[DFT (PBEsol)] monoclinic intermetallic MnCo₂Pt₈ in C2/m, -3% biaxial strain in the (100) plane, other dimensions held: net magnetic moment μ = 0.79 μB per atom
[PBEsol+SOC] tetragonal chromium platinum nitride (Cr₃PtN) in P-4m2: net magnetic moment μ = 0.00 μB per atom
[r2SCAN meta-GGA] MnPd2Ga in I4/mmm: net magnetic moment μ = 1.09 μB per atom
[r2SCAN+rVV10] SiMnSe4 in C2/m, +0.5% biaxial strain in the (100) plane: net magnetic moment μ = 0.49 μB per atom
[DFT (PBEsol)] cubic intermetallic FeIr₃ in Pm-3m: net magnetic moment μ = 0.20 μB per atom
[r2SCAN meta-GGA] hcp cobalt metal in P6₃/mmc, spins up-up-down-down: net magnetic moment μ = 0.00 μB per atom [observed: Co (hexagonal, P63/mmc): saturation moment per atom = 1.71 μB (low temperature)]
[r2SCAN+D3(BJ)] eriochalcite (H₄CuO₂Cl₂), at 5 GPa: net magnetic moment μ = 0.11 μB per atom
[TM] Ag2MnGaSe4 in Fmm2: net magnetic moment μ = 0.50 μB per atom